Calculated properties

| crystal | symmetry | theory | maximum zone-centre phonon frequency ω<sub>max</sub> of the modelled cell [cm⁻¹] | mixing energy relative to Ga<sub>4</sub>P<sub>3</sub>As and Al<sub>4</sub>P<sub>3</sub>As in the Cm structure [meV atom⁻¹] |
|---|---|---|---|---|
| AlGa<sub>3</sub>P<sub>3</sub>As | Cm | DFT (r2SCAN) | 429.3 | 1.887 |